DFT results

## Cu interstitial in a-SiO2, charge 0, mean over cells' lowest sites
PBEsol on r²SCAN geometries results
remark: not checked against measurements; a learned potential made the glass
solution energy with respect to elemental bulk Cu: 3.62 eV
solution energy relative to a free Cu atom: -0.45 eV

## porous carbon-doped oxide (SiCOH) with a methyl-to-silicon ratio of 2:3 (Si27C18O45H54 supercell), one Ne atom, at one cell's lowest site, centred 2.98 Å from the nearest atom of the undisturbed glass, closest contact Ne to H 2.98 Å
PBE0-D3(BJ) on r²SCAN+rVV10 geometries results
remark: not checked against measurements; the glass is a bond-switching model
E(host + dissolved gas) − E(host) − E(free gas): -0.05 eV

## interstitial Ga atom in amorphous SiOC with 9% C and no H, charge +2, Fermi level at mid-gap, mean over cells' lowest sites
r2SCAN results
remark: not checked against measurements; the glass is a bond-switching model; charge or spin leaves the guest in some cells
solution energy with respect to elemental bulk Ga: 3.30 eV
solution energy relative to a free Ga atom: 0.46 eV

## NbC (Fm-3m), interstitial Cu
RPBE on r²SCAN geometries results
remark: not checked against measurements; the ideal crystal is unstable in this method
Cu defect formation energy (reference: elemental bulk Cu): 5.53 eV

## Rh (Fm-3m), Hf on Rh's site
PBEsol on r²SCAN geometries results
remark: not checked against measurements
Hf defect formation energy (reference: elemental bulk Hf): -2.32 eV

## ruthenium monosilicide (RuSi) (Pm-3m, no. 221), F trapped at a vacancy of Si, F next to 8 Ru and 6 Si, including the vacancy's formation, F taken from HF with release of H2, removed Si referred to the pure element
RPBE on rescaled r²SCAN geometries results
remark: not checked against measurements
solution energy without ZPE correction: 3.03 eV
heat of solution with the ZPE correction calculated in r2SCAN: 2.96 eV

## organosilicate glass (SiCOH) with CH3/Si = 1/3 (Si30C10O55H30 model), one Xe atom, at one cell's lowest site, centred 3.11 Å from the nearest atom of the undisturbed glass, closest contact Xe to H 3.24 Å
rev-vdW-DF2 on r²SCAN+rVV10 geometries results
remark: not checked against measurements; the glass is a bond-switching model
E(host + dissolved gas) − E(host) − E(free gas): -0.41 eV

## an extra Mo atom in amorphous HfAl2O5, charge +2, Fermi level at mid-gap, mean over cells' lowest sites
HSE06 on r²SCAN geometries results
remark: not checked against measurements; a learned potential made the glass; the glass settled further in some cells
solution energy relative to a free Mo atom: -3.48 eV